Computed values

When gaseous TeMe(SiH3) (name: methyl(silyl)tellurium) is calculated with binary-encounter-Bethe (BEB) theory on G0W0 levels//ωB97X-D3(BJ) (remark: not checked against measurements), the total electron-impact ionization cross section at 10 eV is 0.676 Å², the total electron-impact ionization cross section at 12 eV is 1.77 Å², the total electron-impact ionization cross section at 15 eV is 3.86 Å², the total electron-impact ionization cross section at 20 eV is 7.30 Å², the total electron-impact ionization cross section at 30 eV is 11.5 Å² and the total electron-impact ionization cross section at 50 eV is 13.8 Å².

We ran r²SCAN on an O atom (bonded to 2 Ga and 1 Zn; to 1 Ga and 2 Zn without the defect; 2.46 Å from the defect) at an O vacancy holding one H (charge +1; as H on metal; the missing O was bonded to 2 In and 1 Ga; nearest metals Ga at 1.7 Å, In at 2.2 Å, In at 2.3 Å, Ga at 3.0 Å and Zn at 3.1 Å) in low-density a-InGaZnO4 model with ρ = 4.75 g·cm⁻³ (remark: not checked against measurements; a learned potential made the glass; without the cell's charged background, about 0.2 eV higher per unit of positive charge; with the core hole its sign may differ) and found that its initial-state O 1s binding-energy shift (relative to its element's mean in the defect-free film) is -0.57 eV and its initial-state O 1s binding-energy shift (relative to the same atom without the defect) is 0.27 eV.

When the gas-phase formation of Hf(CH3)3Cl and Al(CH3)2Cl from Hf(CH3)2Cl2 and Al(CH3)3 via ligand exchange is calculated with collision-limit rate theory on ωB97M-V//ωB97X-D3(BJ) (remark: not checked against measurements; no saddle was found, and the real rate may be far lower; a second search found a slower path, over a saddle), the log10 of an upper bound on the reaction probability per collision (100 °C, high-pressure limit) is -3.9, the log10 of an upper bound on the reaction probability per collision (200 °C, high-pressure limit) is -2.9, the log10 of an upper bound on the reaction probability per collision (300 °C, high-pressure limit) is -2.2 and the log10 of an upper bound on the reaction probability per collision (400 °C, high-pressure limit) is -1.8.

When the reaction Ru(Me-amd)2(CO)2* → Ru(Me-amd)(CO)2* + Me-amd* on Al-terminated RuAl(100) precovered with 13.6 H per nm² (1.61 nm² cell, Me-amd: N,N'-dimethylacetamidinate) is calculated with harmonic transition-state theory on optB88-vdW//rev-vdW-DF2 (remark: the same calculation in rev-vdW-DF2 missed its lab check on clean surfaces' barriers; the barrier may be far too high, as the path may not begin at the reactant's lowest pose; any barrier to entering the layer is left out; DFT didn't follow the whole path; may be too fast, as any rise to the separated fragments isn't counted), the log10 of the reaction probability per collision from the gas (300 °C, if the layer doesn't block it) is 0.0.

When an Ag dopant on an Al site in 2H-aluminum nitride (charge 0, spin 1, about C1 symmetry, nucleus: Ag with 4 N at 2.12 to 2.17 Å, part of the defect, 2.17 Å from the atom with the most spin) is calculated with DD-PBE0 on HSE06 geometries, the net spin on the atom (in its Voronoi cell) is 0.465 electrons.

When the reaction Rh(acac)(cod)* → Rh(cod)* + acac* on Rh(111) precovered with 10.2 Si per nm² (1.57 nm² cell, acac: acetylacetonate, cod: 1,5-cyclooctadiene) is calculated with harmonic transition-state theory on rev-vdW-DF2 (remark: this method missed its lab check on clean surfaces' barriers; a bond is so stretched that an adsorbate may be little more than its pieces; an adsorbed state may be short-lived; only an estimate, as no saddle converged; may be too fast, as any rise to the separated fragments isn't counted), the log10 of the forward rate constant in s⁻¹ (200 °C) is 9.4, the log10 of the forward rate constant in s⁻¹ (300 °C) is 10.0 and the log10 of the forward rate constant in s⁻¹ (400 °C) is 10.4.

When an O atom (neighbours Ga at 1.81 Å (which has 4 O), In at 2.10 Å (6 O), In at 2.11 Å (6 O); 3.83 Å from the defect) at an O vacancy (charge +2; the missing O was bonded to 1 In and 2 Ga; nearest metals Ga at 1.8 Å, Ga at 2.2 Å, In at 2.7 Å, Ga at 3.5 Å and Ga at 3.5 Å) in In-Ga-O in the amorphous phase (In:Ga at. ratio 1:2) (smeared by 1 eV, energy axis anchored to the peak position measured for ZnO) is calculated with r²SCAN with half a core hole (remark: such values missed their lab check; a learned potential made the glass; includes a lasting rearrangement of the glass), the onset of the O K-edge absorption (where the cross-section reaches 0.25 Mb) is 532.01 eV, the centroid of the O K-edge absorption (over 528 to 548 eV) is 538.82 eV, the peak energy of the O K-edge absorption (1st of 2 peaks) is 534.4 eV and the peak energy of the O K-edge absorption (2nd of 2 peaks) is 539.1 eV.

We ran r²SCAN on a complex of a Li interstitial and a C dopant on an As site in zinc-blende gallium arsenide in F-43m (charge 0, C3v symmetry, local vibrational mode: the 3rd highest of 4, 2-fold degenerate) and found that its share of the mode's kinetic energy (on the defect's Li) is 0.90.

We ran HSE06 on r²SCAN geometries on an O atom (bonded to 1 In and 2 Ga at 1.83 to 2.25 Å) in In-Ga-O in the amorphous phase (In:Ga at. ratio 2:1) (no defects, quench #8) (remark: such values missed their lab check; a learned potential made the glass) and found that its quadrupole coupling C_Q of ¹⁷O is 5.70 MHz.

We ran rev-vdW-DF2 on the band of the Si-O stretch of OH bonded to Si (one mode per cell) at the reacting site before the step O-H* + SiMe3(NMe2) → O-SiMe3* + HNMe2 on α-quartz SiO2(10-10) slab with vicinal silanols at 7.6 per nm² (slab model with a cell area of 1.3 nm²) (remark: such values missed their lab check in r2SCAN+rVV10; less sure, as it couples to atoms that were held) and found that its harmonic wavenumber is 878 cm-1.

When B on C's site next to N on C's site in 3C-SiC in F-43m (3C polytype, charge +1, spin 1/2, about Cs symmetry, nucleus: N with 4 Si at 1.88 to 1.92 Å, part of the defect, 3.11 Å from the atom with the most spin) is calculated with DD-PBE0 on HSE06 geometries, the isotropic ¹⁴N hyperfine coupling a is -0.51 MHz, the axial ¹⁴N hyperfine coupling b (A∥ = a + 2b) is 0.05 MHz, the quadrupole coupling eQVzz/h of ¹⁴N is -0.35 MHz and the net spin on the atom (in its Voronoi cell) is -0.001 electrons.

When H2O2(ad) → 2 OH(ad) on Mo(110) (CH2CHCHCH2 precoverage: 1.8 nm⁻²) (periodic surface cell of 1.12 square nanometres) is calculated with optB88-vdW//rev-vdW-DF2 (remark: the same calculation in rev-vdW-DF2 missed its lab check on clean surfaces' barriers; the layer has a lower arrangement that the search missed; a lower path, on which other bonds change too, may exist; no saddle, as the path falls straight to the products; a reactant or product has no intact minimum), the energy of the proposed path's top above the separately adsorbed products is 5.25 eV and the energy of the proposed path's top relative to the gas-phase reactant is -0.86 eV.